First-principles data

Al2 Mg2 S3 Te2 (#164) / r2SCAN+rVV10 / ρ$_{calc}$ 3.49 g/cc / energy above the lowest-energy combination of other phases 34 meV/atom / atomization energy per atom 3.98 eV atom⁻¹
Cr2 Na1 S4 (#10) / DFT-r2SCAN / ρ$_{calc}$ 3.06 g/cc / energy above the lowest-energy combination of other phases 49 meV/atom / atomization energy per atom 3.89 eV atom⁻¹ / N(E$_{F}$) 0.46 per eV per atom
Ra3Ga2O5F2 (I4/mmm) / DFT-r2SCAN / ρ$_{calc}$ 8.28 g/cc / energy above the lowest-energy combination of other phases 99 meV/atom / atomization energy per atom 4.95 eV atom⁻¹
Hf2 La2 O7 (#40) / DFT-r2SCAN / ρ$_{calc}$ 8.01 g/cc / atomization energy per atom 7.46 eV atom⁻¹ [expt.: Hf2 La2 O7 (pyrochlore, Fd-3m): density 7.84 g/cm³]
Gd1 Pd1 Zn1 (#189) / DFT-r2SCAN / ρ$_{calc}$ 9.18 g/cc / energy above the lowest-energy combination of other phases 11 meV/atom / atomization energy per atom 3.91 eV atom⁻¹ / N(E$_{F}$) 0.67 per eV per atom
C1 F1 O2 Rb1 (#62) / DFT-r2SCAN / ρ$_{calc}$ 2.76 g/cc / energy above the lowest-energy combination of other phases 7 meV/atom / atomization energy per atom 4.94 eV atom⁻¹
CdGeO3 ilmenite (R-3) / DFT-r2SCAN / ρ$_{calc}$ 6.83 g/cc / energy above the lowest-energy combination of other phases 12 meV/atom / atomization energy per atom 4.33 eV atom⁻¹ [expt.: CdGeO3 (diopside type, C2/c): density 5.7 g/cm³ (direct density measurement)]
Gd1 Ni1 O4 Sr1 (#107) / DFT-r2SCAN / ρ$_{calc}$ 7.13 g/cc / energy above the lowest-energy combination of other phases 12 meV/atom / atomization energy per atom 5.74 eV atom⁻¹ / N(E$_{F}$) 0.08 per eV per atom
cubic double perovskite Ba$_{2}$MgWO$_{6}$ / r2SCAN+U / ρ$_{calc}$ 7.19 g/cc / energy above the lowest-energy combination of other phases -54 meV/atom
Al1 In2 N3 (#36) / DFT-r2SCAN / ρ$_{calc}$ 6.08 g/cc / energy above the lowest-energy combination of other phases 12 meV/atom / atomization energy per atom 4.39 eV atom⁻¹
Cu3 Ga3 Se2 Te4 (#5) / r2SCAN+rVV10 / ρ$_{calc}$ 5.90 g/cc / energy above the lowest-energy combination of other phases 17 meV/atom / atomization energy per atom 3.46 eV atom⁻¹
Be1 Li2 S4 Si1 (#82) / DFT-r2SCAN / ρ$_{calc}$ 2.09 g/cc / energy above the lowest-energy combination of other phases -12 meV/atom / atomization energy per atom 4.15 eV atom⁻¹
Ca1 O6 V2 (#12) / DFT-r2SCAN / ρ$_{calc}$ 3.56 g/cc / atomization energy per atom 5.97 eV atom⁻¹
Hg1 Mn2 Ti3 (#123) / DFT-r2SCAN / ρ$_{calc}$ 7.83 g/cc / energy above the lowest-energy combination of other phases -2 meV/atom / atomization energy per atom 3.62 eV atom⁻¹ / N(E$_{F}$) 0.78 per eV per atom
As1 Mn1 Pd1 (#189) / DFT-r2SCAN / ρ$_{calc}$ 8.10 g/cc / energy above the lowest-energy combination of other phases 30 meV/atom / atomization energy per atom 3.83 eV atom⁻¹ / N(E$_{F}$) 0.29 per eV per atom
Br1 Te1 (#12) / rev-vdW-DF2 / ρ$_{calc}$ 5.24 g/cc / energy above the lowest-energy combination of other phases 7 meV/atom